Calculated properties

Calculations on the (110) surface of CaLaSb4 [Cmmm] (ending in half a plane of LaSb2 over CaSb2) with r2SCAN+rVV10 yield an outer atoms move out from slab middle (La) of -0.25 Å and an outer atoms move out from slab middle (Sb) of -0.04 Å.
Calculations on the (11-212) SrZnCr2O8 surface [#148] (outermost layer 2 O (out of SrZnCr2O8), subsurface SrZnCr2O6 (out of SrZnCr2O8) and SrZnCr2O8) with r2SCAN meta-GGA yield an outer atoms move out from slab middle (O) of -0.10 Å.
Calculations on the (130) Al2Te2Se surface [#44] (outermost layer Al, subsurface Te) with r2SCAN+rVV10 yield an outer atoms move out from slab middle (Al) of -2.06 Å.
Calculations on the (010) surface of InTeS [P21/c] (ending in half a plane of S over InTe) with r2SCAN+rVV10 yield an outer atoms move out from slab middle (S) of -0.30 Å.
Calculations on the (10-11) surface of AgCSO3F3 [R-3] (ending in F over AgO) with r2SCAN+rVV10 yield an outer atoms move out from slab middle (F) of -0.21 Å.
With r2SCAN meta-GGA, we obtain for the (11-20) Chevrel-phase Mo3Te4 surface (outermost layer Te, subsurface Te) an outer atoms move out from slab middle (Te) of -0.08 Å.
Calculations on the (100) MnIr5 surface [#10] (outermost layer half a layer of Mn, subsurface Ir) with r2SCAN meta-GGA yield an outer atoms move out from slab middle (Mn) of -0.11 Å.
Calculations on the (001) surface of SrMg2Ag [Cmcm] (ending in Mg over SrAg) with r2SCAN meta-GGA yield an outer atoms move out from slab middle (Mg) of -0.20 Å.
With r2SCAN+rVV10, we obtain for the (001) In2SbP surface [#122] (outermost layer half a layer of In, subsurface SbP) an outer atoms move out from slab middle (In) of -1.24 Å.
With r2SCAN+rVV10, we obtain for the (1-12) Ge8Se7S surface [#2] (outermost layer 4 Se, subsurface Se3S) an outer atoms move out from slab middle (Se) of 0.06 Å.
Calculations on the (100) surface of Mg2Pt [I4/mcm] (ending in half a plane of Pt over Mg) with r2SCAN meta-GGA yield an outer atoms move out from slab middle (Pt) of -0.18 Å.
Calculations on the (112) Sr2Au3InGe4 surface [#115] (outermost layer Au, subsurface Ge) with r2SCAN meta-GGA yield an outer atoms move out from slab middle (Au) of -0.42 Å.
Calculations on the (100) Rh2Sn surface [#62] (outermost layer Rh, subsurface Rh and Sn) with r2SCAN meta-GGA yield an outer atoms move out from slab middle (Rh) of -0.26 Å.
With r2SCAN meta-GGA, we obtain for the (101) AgRuO4 surface [#88] (outermost layer Ag, subsurface O) an outer atoms move out from slab middle (Ag) of -0.30 Å.
Calculations on the (001) TmNiGe2 surface [#63] (outermost layer TmNiGe2, subsurface TmNiGe2) with r2SCAN meta-GGA yield an outer atoms move out from slab middle (Tm) of -0.21 Å, an outer atoms move out from slab middle (Ni) of -0.06 Å and an outer atoms move out from slab middle (Ge) of 0.12 Å.
With r2SCAN meta-GGA, we obtain for the (40-1) La3Ag4Si2 surface [#12] (outermost layer Ag, subsurface AgSi) an outer atoms move out from slab middle (Ag) of -0.33 Å.
Calculations on the (0001) Dy2O3 surface [#164] (outermost layer O, subsurface Dy) with r2SCAN meta-GGA yield an outer atoms move out from slab middle (O) of 0.03 Å.
Calculations on the (102) KCu4S3 surface [#123] (outermost layer Cu, subsurface Cu and S) with r2SCAN meta-GGA yield an outer atoms move out from slab middle (Cu) of -0.68 Å.
Calculations on the (010) surface of Sr2SnMoO6 [P21/c] (ending in half a plane of O over half a plane of O and Sr2SnMoO2) with r2SCAN meta-GGA yield an outer atoms move out from slab middle (O) of -0.24 Å.
Calculations on the (0001) LaNiSb surface [#194] (outermost layer half a layer of La, subsurface NiSb) with r2SCAN meta-GGA yield an outer atoms move out from slab middle (La) of -0.43 Å.
Calculations on the (102) SrAgSF surface [#129] (outermost layer AgF, subsurface S) with r2SCAN meta-GGA yield an outer atoms move out from slab middle (Ag) of -0.33 Å and an outer atoms move out from slab middle (F) of 0.01 Å.
Calculations on the (10-10) 6H-ZnSe surface (outermost layer ZnSe, subsurface ZnSe) with r2SCAN meta-GGA yield an outer atoms move out from slab middle (Se) of 0.23 Å.
With r2SCAN+rVV10, we obtain for the (10-10) surface of Rb3Sb2Br9 [P-3m1] (ending in half a plane of RbBr over 2 Br) an outer atoms move out from slab middle (Rb) of -0.50 Å and an outer atoms move out from slab middle (Br) of 0.00 Å.
With r2SCAN meta-GGA, we obtain for the (100) SrSi6 surface [#63] (outermost layer SrSi6, subsurface SrSi6) an outer atoms move out from slab middle (Sr) of 0.23 Å.